Calculated properties

Ca2In2O5 in Ima2 by r2SCAN shifted to the HSE06 gap → calculated onset above band gap 1.07 eV, onset of direct absorption at 10 per μm 4.07 eV, direct absorption at 589 nm 0.00 per μm, efficiency of an ideal solar cell 0.5 μm thick by direct absorption 1.1 %
VSb3(PO4)6 in R3 by r2SCAN+U → elastic constant (C15) 3.5 GPa
C12H7BrCl2O3S in P-1 by r2SCAN+rVV10 → electrons per atom (filled shells, S 3p) 1.5, band centre from the valence band top (filled shells, S 3p) -7.51 eV, electrons per atom (filled shells, Br 4p) 5.0, band centre from the valence band top (filled shells, Br 4p) -2.07 eV, electrons per atom (filled shells, Cl 3p) 5.1, band centre from the valence band top (filled shells, Cl 3p) -2.91 eV
Zr6MnSb2 in P-62m by DFT-r2SCAN → states at the Fermi level 0.56 per eV per atom
Nb2VPt in P42/mmc by DFT-r2SCAN → colour CIELAB (L*) 84, colour CIELAB (a*) 0.00, colour CIELAB (b*) 1, colour CIELAB (C*) 1
CdZn3Se4 in P-4m2 by r2SCAN+rVV10 → elastic constant (C11) 104 GPa, elastic constant (C12) 32.8 GPa, elastic constant (C13) 54.3 GPa, elastic constant (C33) 86.7 GPa, elastic constant (C44) 32.6 GPa, elastic constant (C66) 14.8 GPa
Y2Ag3BiS6 in C2/m by r2SCAN shifted to the HSE06 gap + SOC → calculated onset above band gap 0.42 eV, onset of direct absorption at 10 per μm 2.19 eV, direct absorption at 589 nm 5.1 per μm, efficiency of an ideal solar cell 0.5 μm thick by direct absorption 17.1 %
La2Y3Pt4 in P21/c by DFT-r2SCAN → states at Fermi level with spin-orbit coupling 0.71 per eV per atom, cohesive energy with spin-orbit coupling 5.70 eV/atom
Pd2CuAu in Fm-3m by DFT-r2SCAN → states at Fermi level with spin-orbit coupling 0.51 per eV per atom
Pb2HgCrO6 in P-1 by r2SCAN+rVV10 shifted to the HSE06 gap → refractive index at long wavelengths 2.30, electronic permittivity 5.27, refractive index at 589 nm 2.44, birefringence at long wavelengths 0.167, birefringence at 589 nm 0.226, Abbe number 9.5
Bi2NiTcO6 in P21/c by r2SCAN+U → field gradient Vzz (Bi) -12.6 ×10²¹ V/m², field gradient's asymmetry (Bi) 0.46, quadrupole coupling size (Bi) 129 MHz, highest NQR line (Bi) 21.1 MHz, field gradient Vzz (Ni) -1.24 ×10²¹ V/m², field gradient's asymmetry (Ni) 0.37
BaNdAgS3 in Cmcm by r2SCAN+rVV10 → mean Bader charge (Ag) 0.21 e, mean Bader charge (Ba) 1.50 e, mean Bader charge (Nd) 1.93 e, mean Bader charge (S) -1.22 e
Zr2PS in R3m by DFT-r2SCAN → unscreened plasma energy of free electrons 4.24 eV, least unscreened plasma energy over polarisations 4.00 eV, lowest plasmon 19.42 eV, plasmonic quality −ε1/ε2 at 633 nm 0.34, sunlight absorbed by an opaque piece 43 %, daylight through a 10 nm film 33 %
indium titanate (In2TiO5) in Cmcm by DFT-HSE06 → calculated band gap 4.17 eV
CsSn2Cl5 in I4/mcm by r2SCAN+rVV10 → electron density of states mass 1.4 m_e, effective density of conduction states at 300 K 4.3e+19 per cm³, distance to the next conduction band 0.31 eV, hole mass 2.8 m_e, hole density of states mass 6.0 m_e, effective density of valence states at 300 K 3.6e+20 per cm³
PbInCrF6 in P-31c by r2SCAN+U → field gradient Vzz (Pb) 9.97 ×10²¹ V/m², field gradient's asymmetry (Pb) 0.00, field gradient Vzz (In) 3.46 ×10²¹ V/m², field gradient's asymmetry (In) 0.00, quadrupole coupling size (In) 64.6 MHz, highest NQR line (In) 10.8 MHz
Ho6FeBi2 in P-62m by r2SCAN+rVV10 (remark: 4f levels left out) → calculated band gap with spin-orbit coupling 0.00 eV
MoFe in R-3m by DFT-r2SCAN → nearest neighbours (Fe–Fe) 2.37 Å, nearest neighbours (Mo–Mo) 2.43 Å, nearest neighbours (Mo–Fe) 2.51 Å
Sc3VRu4 in P4/mmm by DFT-r2SCAN → states at the Fermi level 0.40 per eV per atom
La4YMg in P4/mmm by DFT-r2SCAN → site moments (Y) 0.62 μB, site moments (Mg) 0.12 μB
Sc4SnC2Te in P-6m2 by DFT-r2SCAN → mean Bader basin volume (Sc) 10.7 Å³, mean Bader basin volume (Sn) 34.4 Å³, mean Bader basin volume (C) 19.0 Å³, mean Bader basin volume (Te) 30.8 Å³
NiRu3Sb12 in R-3 by r2SCAN+rVV10 → states at the Fermi level per eV per atom of its element (Ni 3d) 0.12, states at the Fermi level per eV per atom of its element (Ru 4d) 1.00, states at the Fermi level per eV per atom of its element (Sb 5s) 0.017, states at the Fermi level per eV per atom of its element (Sb 5p) 0.55
C14H10CdN6Zn in Cccm by r2SCAN+rVV10 → mean Bader charge (Cd) 1.37 e, mean Bader charge (Zn) 1.09 e, mean Bader charge (C) 0.37 e, mean Bader charge (N) -1.41 e, mean Bader charge (H) 0.08 e
Nb6InAl in Pm-3 by DFT-r2SCAN → colour CIELAB (L*) 80, colour CIELAB (a*) 4, colour CIELAB (b*) 0.00, colour CIELAB (C*) 4